With r²SCAN, we obtain for stannite copper cadmium germanium sulfide a heat of formation of -0.53 eV per atom.
With PBEsol, we obtain for Y3Ir2CuAl3 [#189] (constrained to the Y3Ni2CuAl3 lattice) a bulk resistivity at room temperature of 25.9 μΩ-cm.